B3PAsSb in Cm, -1.6% uniaxial strain along [100]
functional: HSE06
computed minimum direct energy gap: 1.730 eV

CaZnBr2 in R-3m
functional: MS-PBEl
remark: doubtful: it relaxed to a cell whose proportions differ from the given one's by over 8%
computed minimum direct energy gap: 3.180 eV